Q: What does HISS give for a regular Si-N bond near the interface of Si3N4 on Si(001) (0.5 Å into the Si from interface 1, total charge 0, reaction: among the atoms of Si-N + HF, a step that breaks F-H and forms Si-F and N-H) (remark: one path at one site in one model; a more direct path may be much lower; not checked against measurements)?
A: The transition-state energy, E$_{TS}$, with the bare neutral site and HF in the gas phase as the energy zero is 0.75 eV.